First-principles data

Task: estimate the r²SCAN result for a neutral hydrogen interstitial defect (H_i) in NiSi2Sr [R3m, No. 160] (supercell size: 32 atoms).
Answer: electronic DOS in a window of about ±0.4 eV centered on the Fermi energy 0.264 states/eV per atom

Task: estimate the GGA-PBEsol result for a (0001)-oriented Fe3Ni surface [R-3m, No. 166] (t_film = 4.0 Å).
Answer: E_vac − EF 4.15 eV

Task: estimate the r²SCAN result for a neutral Al vacancy (site 1 of 5) in InAl5Sb6 [P3m1] (48-atom cell).
Answer: average displacement of first-nearest-neighbor atoms away from the defect site -0.159 Å and displacement d_max of the most displaced host atom 0.181 Å

Task: estimate the r²SCAN result for a (1 1 0)-oriented C2Hf2N3Zr3 surface [I4/mmm, No. 139] (t_film = 9.2 Å).
Answer: E_vac − EF 2.53 eV